the potassium aluminum titanium oxide KAlTiO$_{4}$ [Pnn2, orthorhombic] was studied in r2SCAN, at 0 K, by one route, where its spontaneous polarisation equals 0.3 μC/cm².
the potassium sodium niobium oxide KNa$_{2}$Nb$_{3}$O$_{9}$ [P3c1, trigonal] was studied in r2SCAN+rVV10, at 0 K, by one route, where its spontaneous polarisation equals 48.8 μC/cm².
BiZnO3 [R3] was studied in r2SCAN, at 0 K, by one route, where its spontaneous polarisation equals 63.6 μC/cm².
Within r2SCAN+rVV10, at 0 K, by one route, PbHg$_{2}$I$_{3}$Cl$_{3}$ [R3, rhombohedral] is found to have a spontaneous polarisation of 23.8 μC/cm².
Within r2SCAN+rVV10, at 0 K, by one route, wurtzite CuI [P6$_{3}$mc, hexagonal] is found to have a spontaneous polarisation of 26.6 μC/cm².
Within r2SCAN+rVV10, at 0 K, by one route, Cs2Li3Br5 [C2/m] is found to have a spontaneous polarisation of 0.0 μC/cm².
Within r2SCAN, at 0 K, by one route, the sodium niobium molybdenum oxide NaNbMoO$_{6}$ [R3, rhombohedral] is found to have a spontaneous polarisation of 69.3 μC/cm².